First-principles data

NH adsorbate layer on Si-terminated IrSi(011), indexed with b < a < c, 1.57 nm² cell by r2SCAN+rVV10//rev-vdW-DF2 (remark: not checked against measurements) → mean formation energy per adsorbate (0.6 per nm², against NH3(g) and H2(g)) 0.40 eV
an adlayer of atomic Si on Si-terminated NiSi2(111), 1.15 nm² cell by rev-vdW-DF2 (remark: not checked against measurements; at best metastable in rev-vdW-DF2) → mean formation energy per adsorbate (16.5 per nm², against SiH4(g) and H2(g)) 0.07 eV